Simulation summary

Within DFT-r2SCAN, Re at the Σ5 (210)[001] symmetric tilt grain boundary in bcc Mo (substituting for Mo 1.1 Å from the boundary plane, one solute atom per 0.89 nm²) (remark: this method missed its lab check) is found to have a segregation energy from a substitutional site in bulk Mo (negative if bound) of -0.31 eV.